Computed values

| compound | space group | functional | result |
|---|---|---|---|
| hexagonal AgKTe | P-6m2, no. 187 | r²SCAN+rVV10 | atomic volume 31.5 Å3/atom |
| monoclinic MgBa3KSb3 | Pm, no. 6 | DFT-HSE06 | magnetization M 0.00 μB per atom |